Computed values

At the PBEsol level, cuprite-type disilver oxide ((001) in-plane biaxial strain of +0.8%) shows a density of 7.396 g/cm³, a mean distance to the nearest neighbour of 2.037 Å, a shortest distance from O to its first shell of neighbours of 2.037 Å, a longest distance from O to its first shell of neighbours of 2.037 Å and a strain normal to the (001) plane of -1.572 %. Experiment gives unstrained Ag2O (cubic, Pn-3m) a density of 7.2 g/cm³ (298 K).